First-principles data

Calculations on Hf2NbPt in No. 225 with r²SCAN yield a resistivity at 300 K of 34.2 μΩ cm.